reaction IrH2F2(g) + e⁻ → IrH2F⁺(g) + F⁻(g) + e⁻ | CCSD(T)//ωB97X-D3(BJ) (remark: not checked against measurements) | thermodynamic energy threshold E_thr at 0 K 10.30 eV
amorphous SiO2 with 4.1 OH per nm², reaction O-H* + HfCp(NMe2)3 → O-Hf(C5H5)(NMe2)2* + HNMe2 (HfCp(NMe2)3 = (cyclopentadienyl)tris(dimethylamido)hafnium) at a full inhibitor layer of (dimethylamino)trimethylsilane (bound by SiMe3(NMe2) + H* → SiC3H9* + C2H7N; 2.8 per nm²), 1.45 nm² cell | ωB97M-V//r2SCAN+rVV10 (remark: not checked against measurements; one patch of a glass that a learned potential made; the slab has a lower form) | reaction energy between isolated reactants and isolated products 0.23 eV
PtAl2 (platinum dialuminide) (space group Fm-3m), Cl substituting for Pt | RPBE (remark: not checked against measurements) | E_f − E_f,min for Cl sites, Pt-rich limit bounded by zero native defect formation energy 0.00 eV | E_f − E_f,min for Cl sites, Al-rich limit bounded by zero native defect formation energy 0.00 eV | relative formation energy of Cl (most stable site = 0) at chemical potentials midway between the two limits 0.00 eV
the gas-phase dissociative ionization e⁻ + SCl3 → SCl2⁺ + Cl + 2 e⁻ | ωB97M-V//ωB97X-D3(BJ) (remark: not checked against measurements) | thermodynamic energy threshold E_thr at 0 K 10.09 eV
aqueous equilibrium [Ni(OH)3(H2O)3]⁻ ⇌ [Ni(OH)4(H2O)]²⁻ + H2O + H⁺ | PBE0-D3(BJ)/SMD//B3LYP-D4 with 12 explicit outer waters (remark: the same calculation in ωB97M-V/SMD missed its lab check; the method's mean absolute error on like measurements is 2.2 log units) | −log₁₀ Ka (T = 25 °C) 13.1
the product complex of the gas-phase ligand exchange RuF5 + SiH2Cl2 → RuHF4 + SiHCl2F, quartet | PW6B95-D3(BJ)//ωB97X-D3(BJ) (remark: not checked against measurements) | enthalpy at 298 K with respect to the infinitely separated reactants -243.1 kJ/mol
MoO(HCl)(NH)Cl3 bound to the (001) face of β-Mo2N terminated by both molybdenum and nitrogen | RPBE//rev-vdW-DF2 (remark: the same calculation in rev-vdW-DF2 missed its lab check; some starts fell apart, so it may be short-lived) | formation energy relative to Mo(s), HCl(g), NH3(g), H2O(g) and H2(g) -2.76 eV
chd adsorbed on Mo(110), chd: 1,3-cyclohexadiene | optB88-vdW//rev-vdW-DF2 (remark: the same calculation in rev-vdW-DF2 missed its lab check) | E_ads (negative if bound) -2.45 eV | reaction energy of formation from gaseous CH4 and gaseous H2 4.06 eV
the aqueous cleavage of the Si-Ge bond of SiH3-GeH3 (a cluster model of SiGe) by OH⁻, 3 further explicit waters, etchant at 1 mol/L, associative path | ωB97M-V/SMD//B3LYP-D4 (remark: this method missed its lab check; no saddle was found, so a constrained structure stands in for it) | relative electronic energy of TS2 (Si-Ge scission, separated reactants as zero) -32.8 kJ/mol
aqueous conversion of [MoO3(H3SiO4)]⁻ (tetrahedral, singlet, ligand bound by 1 O, protonated at O ×3) to [MoO3(H3SiO4)(H2O)]⁻ (trigonal bipyramidal, singlet, ligand bound by 1 O, protonated at O ×3), balanced by liquid water; ligand, in any protonation state: silicate | r2SCAN-D4/SMD//B3LYP-D4 with no outer waters (remark: not checked against measurements) | standard Gibbs energy difference (products − reactants) at 25 °C 15.9 kJ/mol
MgO (magnesia), Ti substitutional on Mg (Ti_Mg) | DD-RSH-CAM | distance between Ti and its nearest neighbor O in the -1 charge state 2.25 angstrom | off-center distance of the Ti dopant, charge state -1 0.00 angstrom
bare C54-TiSi2(001) versus amorphous SiO2 with 4.1 OH per nm², initial uptake of MoCl5 after the inhibitor pyridine (100 Pa; a layer with a one-molecule gap in each cell wherever it stays), precursor at 10 Pa | transition-state theory on r2SCAN+rVV10 (no better than guessing on published processes) (remark: this method missed its lab check on sticking probabilities; first steps on ideal surfaces, not a film's selectivity; one patch of a glass that a learned potential made; the slab has a lower form; this approach missed its lab check on selectivity; uptake on SiO2 may be too low; uptake on TiSi2(001) is rough) | lg of the uptake rate on TiSi2(001) relative to that on SiO2, at 250 °C 1.0 | lg of the uptake rate on TiSi2(001) relative to that on SiO2, at 400 °C 1.8 | lg of the uptake rate on TiSi2(001) relative to that on SiO2, at 550 °C 2.2
clean p(2×2)-reconstructed Si(100) surface with asymmetric (buckled) dimers after uptake of 5.1 Br atoms/nm², removal of one surface atom as SiBr2(g), surface area of 1.18 nm² per cell | rev-vdW-DF2//r2SCAN+rVV10 (remark: not checked against measurements; an upper bound) | E_removal (easiest site found, any ligands from the surface) 4.78 eV
Ge vacancy near the interface of SiO2 on relaxed Si0.75Ge0.25(001), in the Si0.75Ge0.25, 7.9 Å away from interface 1, site bonded to 1 germanium and 3 silicon atoms | HSE06 (remark: one site in one model; this method missed its lab check) | isotropic 29Si hyperfine parameter at the most spin-polarized atom in charge state +1 -302.7 MHz
IrO2 (iridium dioxide) (space group P42/mnm), aluminum impurity atoms dissolved, chemical potentials bounded by the elemental phases or spontaneous vacancy formation, competing compounds not considered | RPBE on r2SCAN geometries (remark: not checked against measurements) | activation energy for interstitial diffusion at equilibrium under Ir-rich conditions, referenced to the most stable site 5.01 eV | activation energy for interstitial diffusion at equilibrium under O-rich conditions, referenced to the most stable site 6.84 eV
a free-standing (201) film of 8 cation layers cut from antipolar orthorhombic (Pbca) ZrO2, indexed on a 10.1 × 5.3 × 5.1 Å cell, bare | r2SCAN+rVV10 (remark: not checked against measurements) | tensile surface stress along the 5.26 Å in-plane lattice vector (compression negative) -0.91 N/m | surface stress perpendicular to the 5.26 Å cell edge (tensile positive) 6.96 N/m | surface shear stress magnitude along the 5.26 Å cell vector 0.00 N/m
gaseous ZrCl3(OSiMe3)⁻, doublet, anion of: trichloro(trimethylsiloxo)zirconium | ωB97X-D3(BJ) | maximum Cl–Zr–O valence angle 135 degrees
gas-phase formation of TiHBr3 and BH2Br from TiBr4 and BH3 via ligand exchange | ωB97X-D3(BJ) | length of the reacting Ti–Br bond in the first reactant 2.30 angstrom | Mayer bond index for the Ti-Br bond that reacts in the first reactant 1.24 | atomic charge of Ti in the first reactant from Hirshfeld population analysis 0.30 e | bond distance d(B–H) (reactant 2, reacting bond) 1.20 angstrom | Mayer bond order of the second reactant's reacting boron–hydrogen bond 0.98 | Hirshfeld atomic charge q(B) in the second reactant 0.18 e
single K atom on freestanding 1T-HfS2 monolayer with two S vacancies at nearest sites on opposite faces | r2SCAN+rVV10 (remark: not checked against measurements) | Eb for penetration through the sheet, from the landing site 2.98 eV
the gas-phase ion-pair formation e⁻ + LaCl2Br → LaClBr⁺ + Cl⁻ + e⁻ | B2GP-PLYP-D3(BJ)//ωB97X-D3(BJ) (remark: not checked against measurements) | thermodynamic energy threshold E_thr at 0 K 7.67 eV
Cl on O's site in a stack of monoclinic ZrO2(010) between TiN(001) electrodes, 2.3 Å from the terminating plane of the electrode at interface 1, local bonding 1 Ti + 2 Zr, density per area 9.2×10¹³ cm⁻² | PBEsol (remark: one site in one model; includes another atom's leaving its site; not checked against measurements) | E_f(EF,electrode) relative to molecular Cl2 and molecular O2 3.93 eV
bare W(110) substrate, ordered monolayer of the phosphonic acid C8H19O3P (R-PO(OH)2 → RPO3* + H2, R = octyl), molecular coverage 4.04 nm⁻², 2 per periodic cell | rev-vdW-DF2 | no. of gauche bonds in tails 0 per cell | mean number of surface anchoring bonds 3 per molecule | average O–W bond length (molecule–surface) 2.07 angstrom
HCl/monolayer WSe2, freestanding, adsorbed as the whole molecule, 0.66 per square nanometre | r2SCAN+rVV10 (remark: not checked against measurements) | adsorption energy E_ads (negative = exothermic) -0.16 eV
a-InGaZnO4 (low density, 4.75 g/cc), O atom (bonded to 2 Ga and 1 Zn; 3.58 Å from the defect) at interstitial H (charge -1; as H on metal; nearest metals Ga at 1.5 Å and In at 3.3 Å) | LAK on r2SCAN geometries (remark: such values missed their lab check; a learned potential made the glass; usually not the lowest form at this charge) | ¹⁷O NMR quadrupolar coupling parameter C_Q 3.72 MHz
CO/CoAl(110), Al/Co-terminated surface, in-plane cell area 0.91 nm² | RPBE//rev-vdW-DF2 (remark: not checked against measurements; the program warned about an electronic state) | mean energy of adsorption per adsorbed species at 4.4 nm⁻² (more negative = stronger binding, zero = unbound) -1.89 eV
amorphous MoO3 with 4.1 OH per nm² (a model of molybdenum's native oxide), reaction O-H* + MoO2(acac)2 → O-MoO(OH)(acac)2* (MoO2(acac)2 = bis(acetylacetonato)dioxomolybdenum), 1.46 nm² cell, gas at 10 Pa | transition-state theory on HSE06-D3(BJ)//r2SCAN+rVV10 (remark: r2SCAN+rVV10 missed its lab check on sticking probabilities; an upper limit; from a constrained structure, not a true saddle; one patch of a glass that a learned potential made; the product can fall back, so it assumes a further step that takes 1 s; with estimated vibrations) | log₁₀ of the net reaction rate per surface site (s⁻¹) at 150 °C, side reactions ignored -14.5 | log₁₀ of the net reaction rate per surface site (s⁻¹) at 250 °C, side reactions ignored -12.3 | log₁₀ of the net reaction rate per surface site (s⁻¹) at 350 °C, side reactions ignored -12.7 | log₁₀ of the net reaction rate per surface site (s⁻¹) at 450 °C, side reactions ignored -13.3
gaseous SiH3(CF3), name: (trifluoromethyl)silane | r2SCAN-D4//ωB97X-D3(BJ) (remark: not checked against measurements) | first vertical ionization energy 11.80 eV
Lu,Ta-codoped polar orthorhombic ZrO2 (Pca2₁) with 3.12% Lu and 3.12% Ta on the cation sites, fully relaxed, one Zr30LuTaO64 SQS, uniform shift-across (SA) switching path through Pbcm, O passing through the cation planes | PBEsol (remark: not checked against measurements) | polarisation switching barrier 136.3 meV per formula unit | reaction energy of polarization switching, E_final − E_initial, without dopant rearrangement 0.0 meV per formula unit | spontaneous polarization Ps (half the switched charge along c) 66.4 μC cm⁻²
the reaction SiHCl2* → SiHCl* + Cl* on Si-terminated Mo5Si3(110) | r2SCAN+rVV10//rev-vdW-DF2 (remark: not checked against measurements) | ΔE_rxn (species adsorbed separately) -0.18 eV
reactant complex in the gas-phase reaction of Mo(CO)5 with HOSiH2OSiH2OH to give MoH(OSiH2OSiH2OH)(CO)5, singlet; second reactant: a molecular model of a pair of neighbouring silanols; surface modeled: silica | ωB97X-D3(BJ) | S − S(separated reactants) at 298 K and 1 bar -187.7 J/(mol K) | net Hirshfeld charge on the first reactant moiety -0.13 e
m-phase HfO2(010) film between TiN(001) contacts with 3.7 added oxygen atoms per square nanometer, N atom (bonded to 5 Ti at 2.03 to 2.22 Å; in the electrode's outer plane) in a stack | PBEsol ΔSCF on r2SCAN geometries (remark: atoms' shifts narrowly missed their lab check; one small model of the interface) | N 1s CEBE (zero at EF, scale calibrated to one measured line) 396.77 eV | N 1s BE shift vs. the electrode-interior average -0.61 eV | initial-state contribution to the N 1s core-level shift relative to the mean line inside the electrode -0.56 eV | N 1s BE shift due to final-state effects, relative to the mean BE inside the electrode -0.05 eV
interstitial O2 molecule in a-InGaZnO of composition In:Ga:Zn = 10:1:1, site: beside a void, species at charge 0: triplet O2, metal bonds: In at 2.64 Å for one O and none for the other, Fermi level: CBM, reference: O2 gas | HISS (remark: a learned potential made the glass; not checked against measurements, and a related check on crystals missed; without dispersion; one site in one model) | formation energy in charge state 0 1.32 eV | formation energy in charge state -1 0.23 eV